{"compound": "β-Ga2O3", "space_group": "C2/m", "system": "Mn on Ga's site, octahedral Ga site, neutral, 4 unpaired electrons", "method": "r²SCAN", "displacement of Mn from the lattice site [Å]": 0.02}